Formula  Case  Theory  Remark  Result
barium-doped HfO2 in the polar Pca2_1 phase, Ba on 3.12% of cation sites with compensating V_O on 1.56% of O sites  (001) film, biaxial strain ε = -1%, one Hf31BaO63 quasirandom cell, lowest-lying unconstrained +P to −P path found, 32 f.u.  DFT (r2SCAN)  not checked against measurements; the path passes a structure below both polar states  polarization switching barrier 34.3 meV per formula unit
wurtzite GaN with Sc on 4.17% of the cation sites  stress-free, one quasi-random Ga46Sc2N48 cell, lowest unconstrained path found for polarization reversal in 48 formula units  DFT (r2SCAN)  not checked against measurements  polarization switching barrier 110.1 meV per formula unit
yttrium-doped Hf0.5Zr0.5O2 in the polar Pca2_1 phase, Y on 6.25% of cation sites with compensating V_O on 1.56% of O sites  (111)-oriented film at +1% epitaxial strain, biaxial, one Hf15Zr15Y2O63 special quasirandom structure, uniform switching through the Pbcm phase, oxygen ions passing through the cation planes  r2SCAN+rVV10  not checked against measurements  polarization switching barrier 154.1 meV per formula unit; energy offset of the reversed-polarization state from the starting state, without dopant migration 0.6 meV per formula unit; spontaneous polarisation along c, taken as half the switched charge 67.8 μC/cm²; spontaneous polarization in the film thickness direction 39.0 μC/cm²
wurtzite Zn0.67Mg0.33O with Ge on 2.08% of the cation sites and compensating vacancies on 2.08% of the cation sites  stress-free, one quasi-random Zn30Mg16GeO48 cell, uniform polarization reversal through the layered hexagonal structure  r2SCAN+rVV10  not checked against measurements  polarization switching barrier 37.0 meV per formula unit; energy offset of the reversed-polarization state from the starting state, without dopant migration 4.1 meV per formula unit; spontaneous polarisation along c, taken as half the switched charge 80.6 μC/cm²
Zn,O-codoped wurtzite GaN with 8.33% of the cation sites occupied by Zn and 8.33% of the anion sites by O  zero stress, single Ga44Zn4N44O4 SQS, lowest-energy unconstrained switching path found, 48 f.u. reversed  HSE06 on r2SCAN+rVV10 geometries  not checked against measurements  polarization switching barrier 103.0 meV per formula unit
polar orthorhombic (Pca21) HfO2 with In on 6.25% of the cation sites and Ta on 6.25% of the cation sites  stress-free, one quasi-random Hf28In2Ta2O64 cell, lowest unconstrained path found for polarization reversal in 32 formula units  DFT (r2SCAN)  not checked against measurements  polarization switching barrier 62.3 meV per formula unit
Nd-substituted wurtzite AlN (8.33% cation-site substitution)  zero stress, single Al44Nd4N48 SQS, lowest-energy unconstrained switching path found, 48 f.u. reversed  r2SCAN+rVV10  not checked against measurements  polarization switching barrier 65.0 meV per formula unit
La-substituted wurtzite Al0.67Sc0.33N (8.33% cation-site substitution)  film orientation (0001), biaxial strain -1%, one Al28Sc16La4N48 SQS, switching path: uniform, via layered hexagonal  DFT (r2SCAN)  not checked against measurements  polarization switching barrier 374.8 meV per formula unit; energy offset of the reversed-polarization state from the starting state, without dopant migration 11.0 meV per formula unit; spontaneous polarisation along c, taken as half the switched charge 110.5 μC/cm²
polar orthorhombic (Pca21) Hf0.5Zr0.5O2 with Ga on 12.5% of the cation sites and Nb on 12.5% of the cation sites  unstressed, a single quasi-random Hf12Zr12Ga4Nb4O64 supercell, uniform P reversal in which polar and spacer layers trade places  DFT (r2SCAN)  not checked against measurements; another path to the same state is lower  polarization switching barrier 16.1 meV per formula unit
dysprosium-doped ZrO2 in the polar Pca2_1 phase, Dy on 6.25% of cation sites with compensating V_O on 1.56% of O sites  unstressed, a single quasi-random Zr30Dy2O63 supercell, uniform P reversal in which polar and spacer layers trade places  DFT (r2SCAN)  not checked against measurements  polarization switching barrier 32.4 meV per formula unit; energy offset of the reversed-polarization state from the starting state, without dopant migration 15.7 meV per formula unit; spontaneous polarisation along c, taken as half the switched charge 45.5 μC/cm²
polar orthorhombic (space group No. 29) Hf0.5Zr0.5O2 co-substituted with Y (6.25% of cation sites) and Ga (6.25% of cation sites) plus compensating O-site vacancies (3.12% of O sites)  fully relaxed, one Hf14Zr14Y2Ga2O62 SQS, uniform shift-across (SA) switching path through Pbcm, O passing through the cation planes  r2SCAN+rVV10  not checked against measurements  polarization switching barrier 145.3 meV per formula unit; energy offset of the reversed-polarization state from the starting state, without dopant migration 48.9 meV per formula unit; spontaneous polarisation along c, taken as half the switched charge 71.2 μC/cm²
La-substituted wurtzite AlN (8.33% cation-site substitution)  (0001) film, biaxial strain ε = +1%, one Al44La4N48 quasirandom cell, lowest-lying unconstrained +P to −P path found, 48 f.u.  DFT-PBEsol  not checked against measurements  polarization switching barrier 58.8 meV per formula unit